DFT results

DFT (PBE) gives PbSb2O6-type strontium metaantimonate(11-20) (#162) (5.4 Å film) an ionization potential of 6.58 eV.
DFT (PBE) gives Nb substituting for Ta (next to 6 N) in Ta3CN2 (P-6m2) (1 in 12) a density of states within about 0.4 eV of the Fermi level of 0.402 states/eV per atom.
PBE+D3(BJ) gives α-quartz germania(0001) (11.5 Å film) (remark: doubtful: it includes the strain energy of another functional's geometry) a surface energy of 0.57 J/m².
DFT (PBE) gives ordered In0.75Al0.25As (#8) a lattice constant a of 7.436 Å, a lattice constant b of 4.294 Å, a lattice constant c of 14.27 Å, a density of 4.967 g/cm³, a mean distance to the nearest neighbour of 2.600 Å and a mean distance from Al to its 4 nearest neighbours of 2.555 Å.